Computed values

compound & space group & case & functional & remark & result \\
\hline
free pair of neutral fluorine and selenium atoms & - & energetically lowest electronic state obtained & scalar-relativistic r2SCAN & - & energy of the next electron configuration found above the lowest (0.2 Å apart) 0.96 eV; energy of the next electron configuration found above the lowest (0.25 Å apart) 0.18 eV; energy of the next electron configuration found above the lowest (0.3 Å apart) 0.24 eV; energy of the next electron configuration found above the lowest (0.35 Å apart) 0.85 eV; energy of the next electron configuration found above the lowest (0.4 Å apart) 0.62 eV \\
diamond-cubic Ge & Fd-3m & Ca on Ge's site, charge -2, Ca relaxed off the site, like an interstitial beside a vacancy, no free-carrier scattering, 1e20 defects/cm³ & r2SCAN + T-matrix and Boltzmann transport & this method missed its lab check on dopants that give free carriers & lattice thermal conductivity at 200 K 31.8 W/(m K); lattice thermal conductivity at 400 K 20.1 W/(m K); lattice thermal conductivity at 600 K 15.1 W/(m K) \\
B1 MgO & - & Gd-on-Mg substitution (Gd$_\text{Mg}$), charge state +1, free-carrier scattering neglected & HSE06 (partly with r2SCAN force constants) + T-matrix and Boltzmann transport & the same calculation in r2SCAN missed its lab check on dopants that give free carriers; the defect's scattering is probably a little low & threshold defect concentration (lowering the lattice thermal conductivity at 300 K by 10%) 1.6e+19 cm⁻³; threshold defect concentration (lowering the lattice thermal conductivity at 300 K by 50%) 2.3e+20 cm⁻³ \\
CCH$_2$CH$_2$CCCH$_2$CHC(ads) → CCH$_2$CH$_2$CCCHCHC(ads) + H(ads) on the Ir(111) surface & - & - & rev-vdW-DF2 & not checked against measurements & reaction energy (each species adsorbed separately) 0.07 eV \\
gas-phase atomization of BiBr to Bi + Br & - & - & r2SCAN-D4//ωB97X-D3(BJ) & not checked against measurements & bond dissociation energy at 0 K 2.74 eV \\
LuOs$_2$Si$_2$ & I4/mmm, No. 139 & - & GGA-PBEsol & not checked against measurements & Fermi surface area summed over both spins 27.4 Å⁻²; mean Fermi velocity 5.53 ×10⁵ m/s; density of states at the Fermi level 0.522 states/(eV atom) \\
NH adsorbed on Al-terminated RuAl(100) & - & - & rev-vdW-DF2 & - & shortest bond from adsorbate N to surface Al 1.88 Å; N-H bond length within the adsorbate 1.03 Å \\
Si$_2$ON$_2$ & Cmc2$_1$, No. 36 & Sc-on-Si substitution (Sc$_\text{Si}$) & r2SCAN with HSE06 band edges + a polaron self-interaction correction & such peaks were too low in GaN; this method missed its lab check on levels & emission peak if radiative (electron capture at charge 0) 4.15 eV \\